{"compound": "wurtzite AlN", "space_group": "P63mc", "system": "Be on Al's site next to a vacancy of Al, charge -1, spin 3/2, about Cs symmetry", "method": "HSE06", "remark": "a state with opposed spins is lower; the ground state is unsure", "net spin on all the Al atoms [electrons]": 0.02, "net spin on all the Be atoms [electrons]": -0.01, "net spin on all the N atoms [electrons]": 2.99}